{"compound": "HfO2(001) (monoclinic, clean surface)", "system": "F atom (bonded to W, and to Hf of the surface; F-W 2.15 Å, F-surface Hf 2.13 Å) of intact adsorbed WF6, surface coverage 0.95 nm⁻²", "method": "HSE06 ΔSCF on r2SCAN+rVV10 geometries", "remark": "its lab check passed, but had no case like this; the surface is metastable, as it has a lower form; at best metastable, as a reacted form is lower; a bond of the surface opens", "F 1s binding energy (referenced to the vacuum level of the adsorbate-free surface, calibrated to one measured line) [eV]": 691.21}
{"compound": "clean AlN(10-10) slab", "system": "F atom (in C4F3; bonded to C; F-C 1.30 Å) of reacted hexafluorobutadiene (split into 3 × F (on Al) and C4F3 (on Al and N)), surface coverage 1.08 nm⁻²", "method": "HSE06 ΔSCF on r2SCAN+rVV10 geometries", "remark": "its lab check passed, but had no case like this; other products may be lower", "F 1s binding energy (referenced to the vacuum level of the adsorbate-free surface, calibrated to one measured line) [eV]": 691.94}